CH2* → CH* + H* on θ-CuAl2(101) (Al/Cu-terminated) by harmonic transition-state theory on RPBE//rev-vdW-DF2 → log10 of the forward rate constant in s⁻¹ (200 °C) 1.1, log10 of the forward rate constant in s⁻¹ (300 °C) 3.1, log10 of the forward rate constant in s⁻¹ (400 °C) 4.6, log10 of the backward rate constant in s⁻¹ (300 °C, per site at unit coverages) 6.2
Si–N bond rupture upon H3PO4 attack on the silicon nitride model compound Si(NH2)2F-NHSiH3 in aqueous media, 6 further explicit waters, etchant at 1 mol/L, associative path by r2SCAN-D4/SMD//B3LYP-D4 (remark: this method missed its lab check; the change with temperature is unreliable; probably overstates the barrier, as another protonated group would leave first; ωB97M-V's Si-N barriers are far below those from measured etch rates) → log10 of the Eyring rate per bond in s⁻¹ (160 °C, 1 mol/L of etchant) 8.5
theta-Al2O3, aluminum vacancy (VAl), on the Al site with 4 O neighbours at a mean 1.77 Å, net spin 1 μB at charge -2 and 0 μB at charge -3 by HISS (remark: an unsure charge correction) → mass-weighted displacement ΔQ between the charge states (-2/-3) 1.57 amu^½ Å, largest displacement of an atom between the charge states (-2/-3) 0.16 Å
Ir(CH2CHCH2)(CO)3 adsorbate on Ir(100) by detailed balance with unit sticking on RPBE//rev-vdW-DF2 (remark: the same calculation in rev-vdW-DF2 missed its lab check on binding energies) → log10 of the desorption rate constant in s⁻¹ (200 °C) -11.7, log10 of the desorption rate constant in s⁻¹ (300 °C) -6.2, log10 of the desorption rate constant in s⁻¹ (400 °C) -2.4